Calculated properties

An ordered monolayer of the thiol C12H26S (R-SH → RS* + ½ H2, R = dodecyl) on pristine Ni(111) (5.5 molecules per square nanometre, with 2 in the computational cell) was studied in r2SCAN+rVV10 on rev-vdW-DF2 geometries (remark: not checked against measurements; uncertain by about 0.2 μB; not fully relaxed), where its change in the ferromagnetic slab's spin magnetic moment on monolayer formation equals -0.3 μB per molecule.